{"compound": "IrAl (CsCl prototype), Σ3 (112)[11̄0] symmetric tilt grain boundary, Si on Al site", "system": "replacing the least crowded aluminum atom, one solute atom for every 0.88 nm²", "method": "r2SCAN meta-GGA", "remark": "not checked against measurements", "E_seg relative to a substitutional site in bulk IrAl (negative if bound) [eV]": -0.17}